First-principles data

a collision-limit estimate on ωB97M-V//PBE0-D3(BJ) predicts that the gas-phase reaction Ge(dmap)2 → Ge(dmap) + dmap (dmap: 1-dimethylamino-2-propoxo) (remark: not checked against measurements) has a log10(k∞,max/s⁻¹) at 200 °C of -23.0, a log10(k∞,max/s⁻¹) at 300 °C of -15.2 and a log10(k∞,max/s⁻¹) at 400 °C of -9.7.
a collision-limit estimate on CCSD(T)//PBE0-D3(BJ) gives the gas-phase reaction Zr(iBu)(NMe2)3 → Zr(NMe2)3 + iBu (remark: not checked against measurements) a log10(k∞,max/s⁻¹) at 200 °C of -12.5, a log10(k∞,max/s⁻¹) at 300 °C of -6.8 and a log10(k∞,max/s⁻¹) at 400 °C of -2.7.
a collision-limit estimate on ωB97M-V//PBE0-D3(BJ) gives the gas-phase reaction HfF4(PH3) → HfF4 + PH3 (remark: not checked against measurements) a log10(k∞,max/s⁻¹) at 200 °C of 12.1 and a log10(k∞,max/s⁻¹) at 300 °C of 12.9.
a collision-limit estimate on ωB97M-V//PBE0-D3(BJ) predicts that the gas-phase reaction GaEt3(OH2) → GaEt3 + H2O (remark: not checked against measurements) has a log10(k∞,max/s⁻¹) at 200 °C of 12.6.
a collision-limit estimate on PBE0-D3(BJ) predicts that the gas-phase reaction MgCp(SiH3) → MgCp + SiH3 (remark: not checked against measurements) has a log10(k∞,max/s⁻¹) at 200 °C of -9.4, a log10(k∞,max/s⁻¹) at 300 °C of -4.6 and a log10(k∞,max/s⁻¹) at 400 °C of -1.2.
a collision-limit estimate on r2SCAN-D4//PBE0-D3(BJ) gives the gas-phase reaction Sb(SMe)3 → Sb(SMe)2 + SMe (remark: not checked against measurements) a log10(k∞,max/s⁻¹) at 200 °C of -6.8, a log10(k∞,max/s⁻¹) at 300 °C of -2.3 and a log10(k∞,max/s⁻¹) at 400 °C of 0.8.
a collision-limit estimate on r2SCAN-D4//PBE0-D3(BJ) gives the gas-phase reaction SbMe2(SiH3) → SbMe2 + SiH3 (remark: not checked against measurements) a log10(k∞,max/s⁻¹) at 200 °C of -7.1, a log10(k∞,max/s⁻¹) at 300 °C of -2.7 and a log10(k∞,max/s⁻¹) at 400 °C of 0.3.
a collision-limit estimate on r2SCAN-D4//PBE0-D3(BJ) gives the gas-phase reaction Y(nPr)3 → Y(nPr)2 + nPr (remark: not checked against measurements) a log10(k∞,max/s⁻¹) at 200 °C of -7.3, a log10(k∞,max/s⁻¹) at 300 °C of -2.4 and a log10(k∞,max/s⁻¹) at 400 °C of 1.0.
a collision-limit estimate on ωB97M(2)//PBE0-D3(BJ) gives the gas-phase reaction Cu(dmp)2 → Cu(dmp) + dmp (dmp: 3-dimethylaminopropyl) (remark: not checked against measurements) a log10(k∞,max/s⁻¹) at 200 °C of -0.3, a log10(k∞,max/s⁻¹) at 300 °C of 3.6 and a log10(k∞,max/s⁻¹) at 400 °C of 6.2.
a collision-limit estimate on r2SCAN-D4//PBE0-D3(BJ) predicts that the gas-phase reaction Ir(hfac)(C2H4)2 → Ir(hfac)(C2H4) + C2H4 (hfac: hexafluoroacetylacetonato) (remark: not checked against measurements) has a log10(k∞,max/s⁻¹) at 200 °C of -6.9, a log10(k∞,max/s⁻¹) at 300 °C of -2.3 and a log10(k∞,max/s⁻¹) at 400 °C of 0.9.
a collision-limit estimate on r2SCAN-D4//PBE0-D3(BJ) predicts that the gas-phase reaction HfCl3(OH) → HfCl2(OH) + Cl (remark: not checked against measurements) has a log10(k∞,max/s⁻¹) at 200 °C of -39.0, a log10(k∞,max/s⁻¹) at 300 °C of -29.2 and a log10(k∞,max/s⁻¹) at 400 °C of -22.4.
a collision-limit estimate on ωB97M-V//PBE0-D3(BJ) predicts that the gas-phase reaction AlMeCl2(NH3) → AlMeCl2 + NH3 (remark: not checked against measurements) has a log10(k∞,max/s⁻¹) at 200 °C of 2.7, a log10(k∞,max/s⁻¹) at 300 °C of 5.2 and a log10(k∞,max/s⁻¹) at 400 °C of 6.9.